Simulation summary

When Mo diffusion along the Σ9 (114)[1-10] symmetric tilt grain boundary in bcc W is calculated with RPBE (remark: the same calculation in r2SCAN missed its lab check), the migration energy of the Mo–vacancy pair on W sites along [1-10] is 1.89 eV, the migration energy of the Mo–vacancy pair on W sites along [22-1] is 1.89 eV, the diffusion barrier of the Mo interstitial or interstitialcy along [1-10] is 0.94 eV and the diffusion barrier of the Mo interstitial or interstitialcy along [22-1] is 1.57 eV.